compound & space group & system & method & result & observed \\
\hline
Al5Co2 & P63/mmc, No. 194 & point defect Fe_Co (6-fold site), 1 in 8 & GGA-PBEsol & substitutional energy 0.78 eV & - \\
AgCNO & P21/m, No. 11 & point defect In_Ag, 1 in 8 & rVV10 & calculated largest energy gap near the Fermi level 2.588 eV; calculated energy gap between occupied and unoccupied states 2.588 eV & - \\
HfZrTi2O8 & I-4 & - & GGA-PBEsol & mean atomic volume 10.5 Å³/atom & - \\
AsGaInP & P2, No. 3 & point defect Pb_In (site 1 of 2), 1 in 6 & HSE & calculated largest energy gap near the Fermi level 0.427 eV; calculated energy gap between occupied and unoccupied states 0.000 eV & - \\
CrGaRuV & F-43m, No. 216 & (110) facet, 6.3 Å film & PET-OMat-S (machine-learned potential) & surface energy γ 2.02 J/m^2 & - \\
Gd2Ge2O7 (gadolinium pyrogermanate) & C2/m, No. 12 & point defect S_O (site 3 of 3), 1 in 21 & r²SCAN & substitutional energy 2.70 eV & - \\
Co3Rh2Ru2 & R3m, No. 160 & (11-20) facet, 6.5 Å film & PET-OMat-S (machine-learned potential) & surface energy γ 2.39 J/m^2 & - \\
Li3LaAs2 & P-3m1 & (10-10) surface, 11.2 Å film & r²SCAN+D3(BJ) & EA 3.43 eV & - \\
MnRuSiTi & F-43m, No. 216 & point defect C_i[0], 32-atom cell & r²SCAN & maximum host-atom displacement 0.433 Å & - \\
corundum-type In2O3 & R-3c & (11-20) surface, 5.5 Å film & HISS & VBM depth below vacuum 8.02 eV & In2O3 (Ia-3): ionisation energy = 8.15 eV \\
Co2NiTa & - & (100) thin film, about 9 Å thick & GGA-PBEsol & density of states N(E) averaged over approximately E_F ± 0.2 eV 1.206 states/eV per atom; spin polarization near E_F -36.46 %; largest atomic spin magnetic moment 1.508 μB & - \\
Au4IrRhZn10 & Cmmm, No. 65 & - & PET-OMAD-S (machine-learned potential) & mean atomic volume 14.3 Å³/atom & - \\